ordered Si₀.₇₅Ge₀.₂₅C (space group Amm2), at 6 GPa by HSE06 → longest C–neighbour distance in the first coordination sphere 1.973 Å, relative volume variation -2.712 %
C₅H₃I₂N (space group Fmm2) by HSE06+D3 → longest C–neighbour distance in the first coordination sphere 1.386 Å
C₇H₄BrNO (space group P2₁), at 1 GPa by HSE06+D3 → longest C–neighbour distance in the first coordination sphere 1.430 Å, relative volume variation -7.700 %
C₅H₄N₂O₂ (space group P2₁/m) by r2SCAN+D3(BJ) → longest C–neighbour distance in the first coordination sphere 1.504 Å